Calculated properties

DFT (r2SCAN) predicts that orthorhombic Ti4SiN2 (space group Cmcm, No. 63) has a lattice parameter along the a axis of 3.149 Å, a unit-cell parameter b of 10.13 Å, a c lattice constant of 10.61 Å, a crystallographic density Dx of 4.861 g/cm³, an average nearest-neighbour interatomic distance of 2.137 Å and a N–neighbour distance averaged over the 6 closest atoms of 2.113 Å.
DFT (r2SCAN) gives the In_{Sr} defect in tetragonal strontium titanate (space group I4/mcm, No. 140) (1 in every 8 substituted) (remark: doubtful: the cell's symmetry or starting geometry may have kept it from a lower structure) a lattice parameter along the a axis of 5.504 Å, a c lattice constant of 7.793 Å, an average bond length at the dopant site (12 nearest neighbors) of 2.700 Å and a ΔV/V (per-atom volumes) of -0.957 %.
DFT (r2SCAN) predicts that the Pb_{Ge} defect (site 1 of 3) in trigonal RhGe4 (rhodium germanide) (space group P3121, No. 152) (1 in every 24 substituted) has a lattice parameter along the a axis of 6.251 Å, a c lattice constant of 7.892 Å, an average bond length at the dopant site (9 nearest neighbors) of 2.914 Å and a ΔV/V (per-atom volumes) of 1.928 %.
DFT (r2SCAN) predicts that MgZrNi2 (space group Amm2) has a lattice parameter along the a axis of 3.920 Å, a unit-cell parameter b of 3.408 Å, a c lattice constant of 9.479 Å, a crystallographic density Dx of 6.107 g/cm³, an average nearest-neighbour interatomic distance of 2.530 Å and a shortest interatomic distance of 2.400 Å.
DFT (r2SCAN) gives Pb substituting for Sb in In3SbS6 (space group P21/m) (1 in 4) a lattice parameter along the a axis of 10.89 Å, a unit-cell parameter b of 3.863 Å, a c lattice constant of 12.60 Å, an average bond length at the dopant site (7 nearest neighbors) of 2.978 Å and a ΔV/V (per-atom volumes) of -0.011 %.
hybrid DFT (HSE06) gives the Mo_{Mg} defect (4-fold site) in low-pressure magnesium boron nitride (1 in every 24 substituted) a lattice parameter along the a axis of 3.535 Å, a c lattice constant of 15.90 Å, an average bond length at the dopant site (4 nearest neighbors) of 2.049 Å and a ΔV/V (per-atom volumes) of -0.675 %.
DFT (r2SCAN) predicts that the Hf_{Al} defect in rhombohedral lanthanum aluminate (space group R-3c, No. 167) (1 in every 8 substituted) has a lattice parameter along the a axis of 5.432 Å, a c lattice constant of 13.27 Å, an average bond length at the dopant site (6 nearest neighbors) of 2.025 Å and a ΔV/V (per-atom volumes) of 3.625 %.
DFT (r2SCAN) predicts that the Ge_{Zn} defect in zincblende zinc selenide (1 in every 16 substituted) has a lattice parameter along the a axis of 5.707 Å, an average bond length at the dopant site (4 nearest neighbors) of 2.684 Å and a ΔV/V (per-atom volumes) of 2.213 %.
DFT (r2SCAN) predicts that the Ga_{Al} defect (site 2 of 3) in tetragonal La2Ag3CuAl4 intermetallic (space group P-4m2, No. 115) (with 12.5% gallium) has a lattice parameter along the a axis of 4.439 Å, a c lattice constant of 10.53 Å, an average bond length at the dopant site (4 nearest neighbors) of 2.640 Å and a ΔV/V (per-atom volumes) of -0.164 %.
r2SCAN+D3(BJ) gives the Bi_{Se} defect (site 1 of 2) in epsilon-indium monoselenide (1 in every 16 substituted) a lattice parameter along the a axis of 4.051 Å, a c lattice constant of 16.86 Å, an average bond length at the dopant site (3 nearest neighbors) of 2.862 Å and a ΔV/V (per-atom volumes) of 1.227 %.
DFT (PBEsol) gives a (10-11) film of RhPt (about 9 Å thick ({533} on the underlying cubic axes)) a lattice parameter along the a axis of 2.719 Å, a unit-cell parameter b of 17.93 Å, an average nearest-neighbour interatomic distance of 2.651 Å and a geometric thickness (center to center of the outermost atoms) of 8.569 Å.
DFT (r2SCAN) predicts that trigonal Ni2AuSn2 intermetallic (space group P3m1, No. 156) has a lattice parameter along the a axis of 4.287 Å, a c lattice constant of 5.310 Å, a crystallographic density Dx of 10.84 g/cm³, an average nearest-neighbour interatomic distance of 2.578 Å and a shortest interatomic distance of 2.501 Å.